Calculated properties

Ca₉Ge₃N₂ (space group P3̄m1, trigonal) by r2SCAN meta-GGA → shortest Ca–N distance 2.29 Å, shortest Ca–Ge distance 3.38 Å
TlAsBr₄ (space group C2/c, monoclinic) by r2SCAN+rVV10 → shortest As–Br distance 2.41 Å, shortest Tl–Br distance 3.26 Å
Mn₂AgAu₈ (space group C2/m, monoclinic) by r2SCAN meta-GGA → shortest Mn–Au distance 2.79 Å, shortest Ag–Au distance 2.88 Å
Ti2AuGa2 (space group P4/mbm) by r2SCAN meta-GGA → nearest-neighbour Ga–Ga distance 2.46 Å, shortest Au–Ga distance 2.51 Å, shortest Ti–Ga distance 2.69 Å
C15H6CuN7S (space group Pmn21) by r2SCAN+rVV10 → shortest C–H distance 1.08 Å, shortest C–N distance 1.16 Å, nearest-neighbour C–C distance 1.38 Å, shortest C–S distance 1.63 Å, shortest Cu–N distance 1.90 Å
PtSnBi₃ (space group C2/m, monoclinic) by r2SCAN+rVV10 → shortest Pt–Sn distance 2.67 Å, shortest Pt–Bi distance 2.81 Å
V₂Ni₆Pd (space group C2/m, monoclinic) by r2SCAN meta-GGA → shortest V–Ni distance 2.42 Å, nearest-neighbour Ni–Ni distance 2.47 Å, shortest Ni–Pd distance 2.54 Å
Cu₉V₄O₁₈Cl₂ (space group P1̄, triclinic) by r2SCAN meta-GGA → shortest V–O distance 1.66 Å, shortest Cu–O distance 1.88 Å, shortest Cu–Cl distance 2.58 Å
Pd₂VTe₆ (space group C2/m, monoclinic) by r2SCAN+rVV10 → shortest Pd–Te distance 2.67 Å, shortest V–Te distance 2.74 Å
Ti2V4In3N3 (space group C2/c) by r2SCAN meta-GGA → shortest Ti–N distance 2.05 Å, shortest V–N distance 2.05 Å, shortest Ti–In distance 2.93 Å
Ca3NiTiO6 (space group R-3c) by r2SCAN+U → shortest Ti–O distance 1.95 Å, shortest Ni–O distance 2.16 Å, shortest Ca–O distance 2.31 Å
NaAg2ICl8 (space group P2/m) by r2SCAN+rVV10 → shortest Ag–Cl distance 2.47 Å, shortest I–Cl distance 2.52 Å, shortest Na–Cl distance 2.65 Å